Crystal, Space group, Case, Method, Remark, Result
CHNH* → CNH* + H* on Al/Cu-terminated θ-CuAl2(101), -, -, RPBE//rev-vdW-DF2, not checked against measurements, reaction energy (each species adsorbed separately) 0.70 eV
non-crystalline In–Ga–Zn oxide with [In]:[Ga]:[Zn] = 3:2:1, -, "O atom (bonded to 1 In, 2 Ga and 1 Zn; 3.60 Å from the defect) at interstitial H (charge -1; as H on metal; nearest metals In at 1.8 Å, In at 1.9 Å, Ga at 2.9 Å, Ga at 3.0 Å and Ga at 3.1 Å)", DFT-r2SCAN, such values missed their lab check; a learned potential made the glass; usually not the lowest form at this charge; includes a lasting rearrangement of the glass, quadrupole coupling C_Q of ¹⁷O -1.16 MHz; field-gradient asymmetry η 0.16
an O vacancy near the interface of SiO2 on Si0.5Ge0.5(001) strained to Si, -, "0.9 Å into the Si0.5Ge0.5 from interface 1, total charge 0, reaction: among the atoms of Si-Si + NH3, a step that breaks N-H and forms Si-H", HISS, one path at one site in one model; a more direct path may be much lower; not checked against measurements, forward barrier 0.40 eV; reverse barrier 0.98 eV
gallium(III) nitride (GaN), -, "interstitial P (P_i), electrically neutral, paramagnetic with 1 unpaired e⁻", HSE06 (partly with r2SCAN force constants) + T-matrix, "not checked against measurements; leaves out scattering by the defect's spin or reorientation; from a small supercell, whose images affect the defect strongly", "lowest resonant phonon-scattering frequency (sharp or broad, from the scattering phase shifts) 3.5 THz"
"thermal ALD of RuAl on Al/Ru-terminated RuAl(110) from Ru(EtCp)2, then Al(CH3CH(CH2)CH3)3", -, "doses: 10 Pa for 2 s then 100 Pa for 10 s, with 5 s purges", a mean-field microkinetic model on RPBE//rev-vdW-DF2 (worse than guessing on published processes), "this model missed its lab check; the model has no sink for the precursor's carbon, so any that stays limits growth; no growth of RuAl, with solid C favoured; that may be false, as this functional puts deposition too far uphill; not yet steady", net Al growth per cycle (200 °C) 0.0099 atoms/nm²; net Ru growth per cycle (200 °C) 0.00 atoms/nm²
4H-carborundum, -, "C–O defect pair (C_i–O_i), total magnetization (μB): 0 for q = +2, 1 for q = +1", DFT-r2SCAN, such values missed their lab check, emission width at 0 K (electron capture at charge +2) 0.42 eV
the reactant complex of the gas-phase protolysis MoCl3F + HF → MoCl2F2 + HCl, -, triplet, PBE0-D3(BJ)//ωB97X-D3(BJ), not checked against measurements, enthalpy at 298 K relative to the separated reactants -25.8 kJ/mol
diamond cubic Si, Fd-3m, "Au on Si's site next to interstitial Mn, charge 0, spin 2, about Cs symmetry, nucleus: Si with 4 Si at 2.35 to 2.42 Å and 1 Mn at 2.77 Å, 2.77 Å from the atom with the most spin", DFT-HSE06, sensitive to the k-mesh; the isotropic part lacks core polarization, isotropic ²⁹Si hyperfine coupling a -4.92 MHz; axial ²⁹Si hyperfine coupling b (A∥ = a + 2b) -0.97 MHz